Computed values

Formula  System  Theory  Remark  Result
hydroxylated MgO(111), with 13.1 bridging OH per nm²  band of the O-H stretch of weakly hydrogen-bonded OH bonded to three Mg (3 modes per cell) at the reacting site after the step O-H* + HfCl4 → O-HfCl3* + HCl, 0.9 nm² cell  r2SCAN+rVV10  the product may have lower forms  mean length of the stretching bonds 0.964 Å; Cartesian force constant between the bond's two atoms (along the bond) 47.6 eV/Å²; hydrogen-bond length from H to Cl 2.26 Å
Q³ α-cristobalite SiO₂(101) surface (4.9 SiOH nm⁻²)  band of the O-H stretch of OH bonded to Si (one mode per cell) at the reacting site after the step O-HfCl3* + H2O → O-HfCl2(OH)* + HCl (earlier: HfCl4 binds at O-H and loses Cl as HCl), A_cell = 1.6 nm²  r2SCAN+rVV10  the product may have lower forms  mean length of the stretching bonds 0.963 Å; Cartesian force constant between the bond's two atoms (along the bond) 49.4 eV/Å²
hydroxylated α-Al2O3(0001), with 15.3 bridging OH per nm²  band of the O-H stretch of OH bonded to two Al (the lower in wavenumber of 2 such; one mode per cell) at the reacting site before the step O-H* + SiH3(NSi2H6) → O-SiH3* + disilazane, 1.4 nm² cell  r2SCAN+rVV10  -  mean length of the stretching bonds 0.961 Å; Cartesian force constant between the bond's two atoms (along the bond) 49.2 eV/Å²
β-Si₃N₄(0001) covered with NH₂ (6.0 nm⁻²) and NH (6.0 nm⁻²)  band of the Si-N stretch of NH2 bonded to Si (mixed with the motion of the slab's own bonds; one mode per cell) at the reacting site before the step N-H* + Si(nPr)Cl3 → N-Si(nPr)Cl2* + HCl, A_cell = 1.5 nm²  rev-vdW-DF2  -  mean length of the stretching bonds 1.741 Å
a-Ta₂O₅ with 4.7 surface OH sites per nm²  band of the Ta-O stretch of OH bonded to Ta (mixed with the bend of OH bonded to Ta; the lower in wavenumber of 2 such; one mode per cell), A_cell = 1.3 nm²  PBEsol  one small patch, and a learned potential made the glass  mean length of the stretching bonds 1.993 Å
clean Si0.5Ge0.5(001)-2×1  band of the antisymmetric Ge-H stretch of GeH3 bonded to Si (one mode per cell) at the reacting site after the step GeH4(g) → GeH3* + H* (at the two atoms of one dimer (bare Si and bare Si)), 2.5 nm² cell  r2SCAN+rVV10  the product may have lower forms  mean length of the stretching bonds 1.529 Å; Cartesian force constant between the bond's two atoms (along the bond) 15.7 eV/Å²
clean Si0.75Ge0.25(001)-2×1  band of the Si-Si stretch of SiH2 bonded to two Si (mixed with the motion of the slab's own bonds; Si-Si stretch of SiH2 bonded to Si; one mode per cell) at the reacting site after the step Si2H6(g) → Si2H5* + H* (at the two atoms of one dimer (bare Si and bare Si)), A_cell = 2.4 nm²  PBEsol  the product may have lower forms  mean length of the stretching bonds 2.344 Å
clean Si(111)-2×2 with adatoms  band of the antisymmetric C-H stretch of CH3 bonded to Si (2 modes per cell) at the reacting site after the step SiH3CH3(g) → SiH2CH3* + H* (at an adatom and the nearest rest atom (bare Si and bare Si)), 1.5 nm² cell  PBEsol  the product may have lower forms  mean length of the stretching bonds 1.104 Å